Computed values

| Formula | System | Method | Remark | O 1s core ionization energy (relative to the vacuum level of the surface with no adsorbate, calibrated using one experimental peak) [eV] | O 1s core-level shift with respect to the substrate line [eV] | O 1s BE shift from the substrate line (initial-state part only) [eV] | Final-state contribution to the O 1s core-level shift relative to the substrate peak [eV] |
|---|---|---|---|---|---|---|---|
| amorphous SiO2 with a surface OH density of 4.1 nm⁻² | surface O atom (bonded to Si, and to W of the adsorbate; 0.4 Å below the adsorbate-free surface's top heavy atom) beside the adsorbed product of the step O-H* + O-W(NtBu)2(NMe2)* → (O)2W(NtBu)2* + HNMe2 (earlier: W(NtBu)2(NMe2)2 binds at O-H and loses NMe2 as HNMe2), adsorption density 0.69 nm⁻² | r2SCAN ΔSCF on r2SCAN+rVV10 geometries | its lab check passed, but had no case like this; one small patch, and a learned potential made the glass; the surface is metastable, as it has a lower form; the product may have lower forms | 537.04 | -1.16 | -0.41 | -0.75 |